Computed values

Compound & Case & Theory & Remark & Result \\
\hline
reaction RuCp(CO)* → Ru(Cp)* + CO* on Ru(0001) & - & r2SCAN+rVV10//rev-vdW-DF2 & the same calculation in rev-vdW-DF2 missed its lab check & transition-state energy relative to the adsorbed reactant 0.28 eV \\
surface reaction MoCl2_ads → MoCl_ads + Cl_ads on Mo(110) with 7.1 × 10¹⁴ cm⁻² of preadsorbed N & surface cell area 1.12 nm² & optB88-vdW//rev-vdW-DF2 & the same calculation in rev-vdW-DF2 missed its lab check on clean surfaces' barriers; the layer rearranges into a higher form than its reference, and a lower one may exist; the saddle has no imaginary mode on a rigid slab & transition-state energy relative to the adsorbed reactant 0.01 eV; reverse activation barrier from the separately adsorbed products 0.25 eV \\